Simulation summary

Formula; System; Method; Remark; net Bader charge of the zinc atom in the ground state [e]; Bader charge of Zn with the core hole (hole charge included) [e]; Range of initial-state Zn 2p3/2 core-level shifts among like atoms (max − min) [eV]
bare wurtzite ZnO(10-10) surface; "surface Zn atom (bonded to 3 O, and to N of the adsorbate; 0.1 Å below the adsorbate-free surface's top heavy atom; one of 2 alike) beside the adsorbed product of the step Hf(NEtMe)4 → Hf(NEtMe)3* + NEtMe*, surface concentration Γ = 0.75 nm⁻²"; r2SCAN on r2SCAN+rVV10 geometries; the product may have lower forms; 1.23; 1.80; 0.09
clean amorphous InGaZnO4 surface; "surface Zn atom (bonded to 3 O, and to N of the adsorbate; 1.5 Å below the adsorbate-free surface's top heavy atom; one of 2 alike) beside intact adsorbed SiMe2(NMe2)2, surface concentration Γ = 0.86 nm⁻²"; r2SCAN on r2SCAN+rVV10 geometries; one small patch, and a learned potential made the glass; 1.27; 1.84; 0.15